Computed values

Task: estimate the r2SCAN result for H in an interstitial position neighboring O-site C (H_{i}–C_{O}) in m-ZrO2 (charge +3, at a 3-fold site of O, C1 symmetry, atom: the defect's H, with 1 C and 1 Zr as neighbours).
Answer: largest eigenvalue of the on-site force-constant matrix (all other atoms held fixed) 33.3 eV/Å², second-largest eigenvalue of the single-atom Hessian (all other atoms frozen) 7.12 eV/Å², lowest eigenvalue of the single-atom Hessian (all other atoms frozen) 3.99 eV/Å² and ΔZPE (H − D, harmonic approximation) 95 meV

Q: What does r²SCAN on HSE06 geometries give for an Al vacancy neighboring Al-site C (V_{Al}–C_{Al}) in corundum (Al2O3) (charge -1, spin 1/2, about C1 symmetry, nucleus: Al with 6 O at 1.80 to 2.05 Å, 1.94 Å from the atom with the most spin)?
A: The e²qQ/h of ²⁷Al is 5.81 MHz and the site spin magnetisation (Voronoi-cell integration) is -0.006 electrons.

Q: What does optB88-vdW//rev-vdW-DF2 give for CH2CCHCCH* → CHCCHCCH* + H* on Mo(110) (remark: not checked against measurements)?
A: The energy of reaction with all species adsorbed separately is -0.65 eV.

Q: What does HSE06 give for V_O + N near the interface of a-HfO2 on a-InGa3Zn2O8 (1.0 Å from interface 1 on the amorphous HfO2 side) (remark: one site in one model)?
A: The net spin polarization N↑ − N↓ in charge state +2 is 1 μB, the shortest bond length of the N atom, to O, charge state +2 is 1.348 Å, the IAO-based partial atomic charge on N at total charge +2 is -0.38 e and the Hirshfeld spin population of the most spin-polarized atom, N, charge state +2 is 0.60 μB.

Task: estimate the r²SCAN+rVV10 result for the reaction PCl3(g) → PCl2* + Cl* (dissociative adsorption; the two halves go to opposite ends of two neighbouring dimers) at whichever two nearby dimer atoms give the lowest path (bare Si and bare Si) on clean Si(001)-2x1 (in-plane supercell area 2.36 nm²).
Answer: d(P–Si) at the TS (bond formed) 2.45 Å, d(Cl–Si) at the TS (bond formed) 3.63 Å, R(P-Cl) in the transition-state geometry, bond broken 2.15 Å and lower bound on the magnitude of the imaginary frequency at the transition state 61 1/cm

Task: estimate the optB88-vdW//rev-vdW-DF2 result for Al(dmap)(CH3)2 adsorbed on Al/Ni-terminated NiAl(110) (dmap: 1-dimethylamino-2-propoxide) (remark: the same calculation in rev-vdW-DF2 missed its lab check on binding energies).
Answer: adsorption free energy in the harmonic approximation at 200 °C and 10 Pa -0.13 eV, adsorption free energy in the harmonic approximation at 300 °C and 10 Pa 0.16 eV and adsorption free energy in the harmonic approximation at 400 °C and 10 Pa 0.44 eV

Q: What does r²SCAN+rVV10 give for the 180° domain wall on (10-10) in wurtzite CuI (the zigzag inversion boundary IDB*) (remark: not checked against measurements; a lower form on the path isn't counted)?
A: The domain-wall energy is -16.9 mJ/m², the domain-wall motion barrier per unit wall area is 132.9 mJ/m² and the activationless field for motion of the whole domain wall at 0 K is 31 MV/cm.

Q: What does CCSD(T)//ωB97X-D3(BJ) give for the polar dissociation of an isolated YOF molecule to YF⁺ and O⁻ by electron impact (remark: not checked against measurements)?
A: The 0 K thermochemical threshold energy is 11.33 eV.

Q: What does ωB97M-V//ωB97X-D3(BJ) give for gaseous iBu⁻ (anion of: isobutyl radical)?
A: The multiplicity of the most stable spin state is 1.

Task: estimate the r²SCAN+rVV10 result for CH4/CoSi2(111), clean surface, Si-Co-Si trilayer termination (molecular adsorption, coverage 0.91 nm⁻²) (remark: not checked against measurements).
Answer: adsorption energy, defined as E(adsorbate/surface) − E(surface) − E(free adsorbate) -0.12 eV

Task: estimate the PBEsol result for the band of the rock of NH2 bonded to Si (2 modes per cell) at the reacting site before the step N-H* + Si(nPr)Cl3 → N-Si(nPr)Cl2* + HCl on β-Si3N4(0001) surface terminated with 6.0 NH2 and 6.0 NH per nm² (1.5 nm² per periodic cell) (remark: not checked against measurements; less sure, as it couples to atoms that were held; rough, from few k-points).
Answer: IIR per cell (in-plane, x + y) 140 km/mol

Q: What does harmonic transition-state theory on optB88-vdW//rev-vdW-DF2 give for the reaction Ru(CF3C(O)CC(CF3)O)(hfac)* → Ru(hfac)* + CF3C(O)CC(CF3)O* on Ru(0001) (hfac: hexafluoroacetylacetonate) (remark: the same calculation in rev-vdW-DF2 missed its lab check on barriers; the barrier may be too low, as DFT didn't follow the whole path; DFT didn't follow the whole path)?
A: The log10 kf(200 °C) in s⁻¹ is 3.4, the log10 kf(300 °C) in s⁻¹ is 5.2, the log10 kf(400 °C) in s⁻¹ is 6.4 and the base-10 logarithm of the per-site reverse rate constant in s⁻¹ at 300 °C and unit coverages is 7.2.